First-principles data

When Y2NbVO8 (space group I-4) is calculated with r2SCAN (remark: doubtful: the cell and its end members may not have kept one structure), the enthalpy of mixing ΔH_mix from the I41/a end members YNbO4 and YVO4 is 6.200 meV atom⁻¹.